{"formula": "Sn(100)/Ti-terminated CaTiO₃(010) (orthorhombic perovskite type)", "xc": "r²SCAN+rVV10", "remark": "this method failed a lab check: a work of adhesion's change between two substrates", "work of interfacial separation per unit area [J/m^2]": 0.60, "work of adhesion (capped at twice the metal surface energy) [J/m^2]": 0.60, "contact angle [deg]": 90}
{"formula": "Pnma YFeO3(110) on R-3c TeO3(01-12)", "xc": "r²SCAN+rVV10", "interface separation energy [J/m^2]": 2.45, "shortest nearest-neighbor distance across the interface [Å]": 1.87, "interfacial dipole shift [eV]": -2.69}